DFT results

At the r²SCAN+rVV10 level, the reaction MoOCl3* + H2 → MoHCl3(OH)* on amorphous SiO2 with an OH density of 4.1 per nm², holding the product of O-H* + MoOCl4 → O-MoOCl3* + HCl (A = 1.45 nm² per cell) (remark: not checked against measurements; one patch of a glass that a learned potential made; the slab has a lower form) shows an activation barrier from the adsorbed state of 2.21 eV, a transition-state energy relative to the separated reactants of 2.19 eV and a reaction energy to the adsorbed products, relative to the separated reactants of 1.09 eV. At the rev-vdW-DF2//r²SCAN+rVV10 level, the reaction O-H* + Hf(NEtMe)4 → O-Hf(NEtMe)3* + HNEtMe (Hf(NEtMe)4 = tetrakis(ethylmethylamido)hafnium) at a full inhibitor layer of acetylacetone (enol) (bound by Hacac + OH* → C5H7O2* + H2O; 3.3 per nm²) on amorphous HfO2 film surface with an areal OH density of 6.7/nm² (A = 1.19 nm² per cell) (remark: not checked against measurements; a surface atom is drawn up, over an unknown barrier; an unconfirmed saddle; crowded by its periodic images; one patch of a glass that a learned potential made) shows an activation barrier from the adsorbed state of 2.08 eV.